First-principles data

Crystal & Space group & System & Theory & Remark & Result & experiment \\
\hline
RhIrO4 & Cmmm & +1.12% shear strain between [100] and [001] & DFT-r2SCAN & - & density of states N(E) averaged over approximately E_F ± 0.2 eV 0.513 states/eV per atom; energy difference ΔE with respect to the unstrained lattice 0.514 meV/atom; τ 1.384 GPa & - \\
tetragonal LaLiO8W2 & I-4 & - & SevenNet-0 (machine-learned potential) & - & mean atomic volume 14.0 Å³ per atom & - \\
monoclinic AlN6Sc4Y & C2/m & - & SevenNet-l3i5 (machine-learned potential) & - & polycrystalline shear modulus in the Voigt-Reuss-Hill approximation 118.8 GPa; aggregate Young's modulus Y (VRH) 295.0 GPa; VRH Poisson's ratio 0.241; v_L (polycrystal) 8.787 km s⁻¹; isotropic aggregate V_S 5.133 km s⁻¹; θ_D from elastic constants 747.6 K & - \\
Ta3WMo4N4 & P4mm & -0.75% biaxial strain in the (001) plane & DFT (LDA) & - & density of states N(E) averaged over approximately E_F ± 0.4 eV 0.297 states/eV per atom & - \\
monoclinic CSi7 & C2/m & (001) biaxial strain, ε = +0.75% & MACE-MPA-0 (machine-learned potential) & - & mean atomic volume 17.8 Å³ per atom & - \\
ScAl3C3 & P63/mmc & +2.25% biaxial strain in the (0001) plane & DFT-PBEsol & without LO-TO splitting & highest phonon wavenumber at q = 0 (without LO–TO splitting) 799 cm^-1 & - \\
monoclinic IrNa2O3 & C2/m & uniaxial strain ε = +2.25% along [100] & DFT-PBE & - & calculated band gap E_g 0.00 eV & unstrained IrNa2O3 (C2/m): band gap 0.42 eV (Mott gap, approximate) \\
Li2BiAsF12 & P-1 & - & DFT-PBE & - & static dielectric constant ε_0 7.2 & - \\